Calculated properties

RuCoAl4 [R-3m], (11-20) surface, 4.0 Å film by MS2 => work function Φ 4.25 eV
CoAl [R-3m, rhombohedral], (11-20) face, 8.1 Å thin film by PBEsol => work function Φ 4.19 eV
PtCu3 [C2/m], (010) surface, 4.1 Å film by PBEsol => work function Φ 4.83 eV
PbSnSe2 [R-3m, rhombohedral], (11-20) face, 6.4 Å thin film by revTPSS => work function Φ 4.09 eV
B20 NiSi, (001) face, 4.5 Å thin film by r2SCAN => work function Φ 4.79 eV; vs measured: NiSi (Pnma): work function = 4.82 eV
Cu, (110) film, about 11 Å thick by PBEsol => work function Φ 4.50 eV
PtNiSi2 [Pmc2_1, orthorhombic], (010) face, 5.9 Å thin film by PBE => work function Φ 4.74 eV
Pt2GeSi [Pmn2_1, orthorhombic], (100) face, 7.3 Å thin film by PBE => work function Φ 4.74 eV